DFT results

compound  case  theory  remark  Fermi contact term for ⁶⁹Ga [MHz]  ⁶⁹Ga anisotropic hyperfine parameter b (A∥ = a + 2b) [MHz]
wurtzite GaN  (Al(Ga)–Mn(Ga)) defect complex, charge 0, spin 2, about Cs symmetry, nucleus: Ga with 4 N at 1.92 to 1.95 Å, 3.22 Å from the atom with the most spin, mean of 2 alike  DD-PBE0 on HSE06 geometries  the isotropic part lacks core polarization  15.0  0.99